Simulation summary

molybdenite (MoS2) (P63/mmc), V(Mo)-V(Mo) complex by HSE06 (remark: v_Mo–v_Mo can rearrange into a lower defect; another spin is within 0.1 eV) -> net spin moment (charge 0) 2 μB
BaOHBr (Pnma), V(O) center by DD-RSH-CAM (remark: further charges may be stable) -> transition level above valence band (+2/0) 3.36 eV, transition level below conduction band (+2/0) 4.18 eV